* PbAlF5 in I4/m: DFT-r2SCAN mean electron effective mass 0.92 electron masses
* Rb3Ac2BiS6 in C2/m: r2SCAN shifted to the HSE06 gap with spin–orbit coupling refractive index at long wavelengths 2.28, electronic permittivity 5.21, refractive index at 589 nm 2.45, birefringence at long wavelengths 0.134, birefringence at 589 nm 0.182, Abbe number 8.3
* Ba2Ni2Zn in Immm: DFT-r2SCAN reflectance (450 nm) 50 %, reflectance (550 nm) 51 %, reflectance (633 nm) 52 %, reflectance (650 nm) 53 %
* CsLiSi2O5 in P21: DFT-r2SCAN electron mass (at 8° from the normal to the ab plane) 0.46 m_e, electron mass (along b) 0.47 m_e, electron mass (at 8° from a) 0.50 m_e